formula, space group, case, functional, remark, result, expt.
In4NP3, Amm2, "As replacing N (As_N), sublattice concentration 1/4", GGA-PBEsol, -, theoretical HOMO-LUMO energy gap ΔEHL 0.000 eV, -
Fe3Pt2, -, "slab cut parallel to the (001) plane, around 9 Å thick, {100} surface in the parent cubic setting, substitutional Mn on the outermost Fe sites", r²SCAN, -, theoretical energy band gap 0.0 eV, -
Cu2InSn (001) surface, Pmmn, film thickness 7.1 Å, LDA, doubtful: it includes the strain energy of another functional's geometry, specific surface energy 1.0 J/m2, -
Pt2Te (11-20) surface, P63/mmc, film thickness 7.8 Å, GGA-PBEsol, -, average DOS within approximately ±0.2 eV of the Fermi level 0.577 states/eV per atom, -
BaRhAl6, P4/mmm, "neutral interstitial Rh (Rh_i), 32-atom simulation cell", r²SCAN, -, average DOS within approximately ±0.4 eV of the Fermi level 0.375 states/eV per atom, -
CsRb3Na2As2, P3m1, -, evGW@r2SCAN, -, theoretical energy band gap 0.9 eV, -
Zr2PdCu3In2, P-4m2, "Ag replacing In (Ag_In), sublattice concentration 1/8", PET-OMat-S (machine-learned potential), -, energy of substitution 0.6 eV, -
NbAu2, P6/mmm, "W replacing Nb (W_Nb), sublattice concentration 1/9", PBEsol+DMFT, -, largest long-lived d-shell local moment in the paramagnetic state 0.196 μB; highest instantaneous on-site magnetic moment of the d electrons 1.779 μB, -
YNpSb2 (110) surface, P4/mmm, film thickness 6.1 Å, GGA-PBEsol, -, specific surface energy 0.7 J/m2, -
SrAgTeF (100) surface, P4/nmm, film thickness 6.4 Å, LDA, -, E_vac − E_VBM 3.3 eV, -
ScHf2B6, P-31m, "neutral B vacancy (V_B), 27-atom cell, chemical potentials of the pure elements", PET-OMat-S (machine-learned potential), -, defect formation energy 3.2 eV, -
Pt5Ag7, Pm, "neutral O interstitial (O_i), 36-atom simulation cell, Pt-rich chemical potentials", HSE, doubtful: it includes the strain energy of another functional's geometry, defect formation energy 1.7 eV, -
ordered Ga0.6Al0.4P (100) surface, C2, film thickness 8.6 Å, LDA, -, E_vac − E_VBM 4.9 eV, -
In3B2As4Sb, P1, "Ge replacing As (Ge_As) (site 2 of 4), sublattice concentration 1/16", PET-OMat-S (machine-learned potential), -, energy of substitution 0.9 eV, -
Mn2Fe5Co (100) surface, I4mm, film thickness 5.9 Å, HSE, -, theoretical energy band gap 0.0 eV, -
stannite Cu2ZnSiTe4, I-42m, -, sX-LDA, -, theoretical widest band gap in the vicinity of the Fermi level 0.898 eV; theoretical HOMO-LUMO energy gap ΔEHL 0.898 eV, band gap = 1.47 eV (tetragonal)
ordered Mg0.5Cd0.5S, Cm, -, GGA-PBEsol, -, "harmonic mean of the directional hole effective masses 0.526 m0; arithmetic mean of the Voigt and Reuss shear moduli 17.74 GPa; Hill-averaged Young's modulus 48.43 GPa; Voigt-Reuss-Hill Poisson ratio ν_VRH 0.365; speed of sound (longitudinal, polycrystalline) 4.859 km/s; shear sound speed (polycrystalline) 2.241 km/s", -
ilmenite-type cadmium metastannate, -, "Ir replacing Cd (Ir_Cd), sublattice concentration 1/8", HSE, -, theoretical widest band gap in the vicinity of the Fermi level 1.341 eV; theoretical HOMO-LUMO energy gap ΔEHL 0.000 eV, "undoped CdSnO3 (ilmenite, R-3): band gap = 3.07 eV"
Ni5GaAs, P4/mmm, -, PBEsol+DMFT, -, largest long-lived d-shell local moment in the paramagnetic state 0.050 μB; highest instantaneous on-site magnetic moment of the d electrons 0.999 μB; quasi-particle mass in units of the bare band mass 1.366, -
MgTa2Se2S2, Pnnm, -, PET-MAD-S 1.6+D3(BJ) (machine-learned potential), -, shear sound speed (polycrystalline) 2.626 km/s; ΘD (elastic) 323.8 K, -
CoTeI, Pmmn, "neutral I antisite on the Te site (I_Te), 24-atom cell, chemical potentials of the pure elements", rVV10, -, defect formation energy 0.0 eV, -
TaV5Nb, P-1, -, r2SCAN+SOC, doubtful: it includes the strain energy of another functional's geometry, energy relative to the composition-weighted average of Ta6Nb and V6Nb in their R-3 forms 22.23 meV/atom, -
CaLa2P, R-3m, -, GGA-PBEsol, -, ΘD (elastic) 173.7 K, -
V2Se3 (010) surface, P21/m, film thickness 6.5 Å, GGA-PBEsol, -, WF 5.0 eV, -